{"formula": "GaIn₅Se₆", "case": "nanosheet", "xc": "GGA-PBE", "ionization potential (IP) [eV]": 5.70}
{"formula": "ReWS₂Te₂", "sg": "Pm", "case": "nanosheet, layer count 1", "xc": "PBE+D3(BJ)", "formation energy per atom [eV/atom]": -0.19}
{"formula": "NiCoSi₄", "sg": "Pmmn", "case": "neutral Co on the Ni site (CoNi), 24-atom supercell, referenced to the pure elements", "xc": "GGA-PBE", "formation enthalpy [eV]": -0.05}
{"formula": "InBPAs", "sg": "P3m1", "case": "(11-20) surface, 5.6 Å film", "xc": "PET-MAD-S 1.6 (machine-learned potential)", "surface energy per unit area [J m-2]": 0.47}